First-principles data

| Formula | Case | Theory | Remark | Initial-state O 1s core-level binding energy shift relative to the O average in the defect-free film [eV] | Initial-state O 1s core-level binding energy shift relative to the same atom in the defect-free structure [eV] |
|---|---|---|---|---|---|
| amorphous InGaZnO₄ | O atom (bonded to 2 In, 1 Ga and 1 Zn; 3.54 Å from the defect) at an O vacancy holding one H (charge -1; as H on metal; the missing O was bonded to 2 In and 1 Zn; nearest metals In at 2.0 Å, In at 2.1 Å, Zn at 2.4 Å, Ga at 2.8 Å and Ga at 2.9 Å) | r2SCAN | not checked against measurements; a learned potential made the glass; metals trap two of the electrons, and in HSE06 such forms are almost never as stable as charge +1; without the cell's charged background, about 0.2 eV higher per unit of positive charge; with the core hole its sign may differ | -0.36 | -0.03 |